{"formula": "loss of O⁻ from BOF2 on gas-phase electron attachment to leave neutral BF2", "xc": "PBE0-D3(BJ)//ωB97X-D3(BJ)", "remark": "not checked against measurements", "thermodynamic threshold (T = 0 K) [eV]": 4.27}
{"formula": "the gas-phase ion-pair formation e⁻ + AlF3(NCMe) → AlF3⁻ + MeCN⁺ + e⁻", "case": "NCMe: acetonitrile", "xc": "B2GP-PLYP-D3(BJ)//ωB97X-D3(BJ)", "remark": "not checked against measurements", "thermodynamic threshold (T = 0 K) [eV]": 12.51}
{"formula": "gas-phase dissociative ionization e⁻ + AlCl2(NHMe) → AlCl2 + NHMe⁺ (rearranged) + 2 e⁻", "xc": "ωB97M-V//ωB97X-D3(BJ)", "remark": "not checked against measurements", "thermodynamic threshold (T = 0 K) [eV]": 10.26}
{"formula": "the gas-phase dissociative electron attachment e⁻ + W(CO)4(PH3) → W(CO)4⁻ + PH3", "xc": "PBE0-D3(BJ)//ωB97X-D3(BJ)", "remark": "not checked against measurements", "thermodynamic threshold (T = 0 K) [eV]": -0.35}
{"formula": "gas-phase EI fragmentation pathway NiI2 + e⁻ → NiI + I⁺ + 2e⁻", "xc": "ωB97M-V//ωB97X-D3(BJ)", "remark": "not checked against measurements; includes a large, rough spin-orbit shift", "thermodynamic threshold (T = 0 K) [eV]": 12.55}
{"formula": "the gas-phase dissociative electron attachment e⁻ + V(O)H3 → VH3 + O⁻", "xc": "r2SCAN-D4//ωB97X-D3(BJ)", "remark": "not checked against measurements", "thermodynamic threshold (T = 0 K) [eV]": 5.10}
{"formula": "gas-phase ion-pair formation e⁻ + InCl2(OtBu) → InCl(OtBu)⁺ + Cl⁻ + e⁻", "xc": "r2SCAN-D4//ωB97X-D3(BJ)", "remark": "not checked against measurements", "thermodynamic threshold (T = 0 K) [eV]": 7.51}
{"formula": "gas-phase dissociative electron attachment e⁻ + HfCp2(OH) → HfCp2⁻ + OH", "xc": "r2SCAN-D4//ωB97X-D3(BJ)", "remark": "not checked against measurements", "thermodynamic threshold (T = 0 K) [eV]": 5.06}